Q: What does r²SCAN give for Pd on Hf's site in HfZrO4 (P21) (an ordered alloy) (remark: the spin is unsure)?
A: The local moment on the Pd atom (charge -1, in its PAW sphere) is 0.62 μB and the local moment on the Pd atom (charge -3, in its PAW sphere) is 0.78 μB.